- hexagonal Ru (ruthenium) (space group P63/mmc), substitutional-interstitial Si-H pair (Si on the Ru site), periodic simulation cell of 96 sites: RPBE on rescaled r²SCAN geometries (remark: not checked against measurements; only an order of magnitude, with no vibrational entropy) log10 of the equilibrium association constant K = [XY]/([X][Y]) in dilute solution at 100 °C (pair and free-solute concentrations per host atom) 1.5, log10 of the equilibrium association constant K = [XY]/([X][Y]) in dilute solution at 400 °C (pair and free-solute concentrations per host atom) 1.4